Simulation summary

rhombohedral Zr<sub>3</sub>Ta<sub>3</sub>AlIr (R32), 2 + 2 superlattice by HSE06 hybrid DFT (remark: doubtful: it includes the strain energy of another functional's geometry) => E<sub>form</sub> -0.32 eV atom⁻¹